{"compound": "Al₃NbTi₂", "space_group": "Cmmm", "system": "(010) surface plane, 11.9 Å film", "method": "DFT-r2SCAN", "WF [eV]": 4.0}
{"compound": "Nb₅C₄N", "space_group": "R3̄m", "system": "neutral antisite nitrogen on the carbon sublattice (site 2 of 2), 40-atom cell", "method": "r2SCAN+rVV10", "average DOS within approximately ±0.4 eV of the Fermi level [states/eV per atom]": 0.373}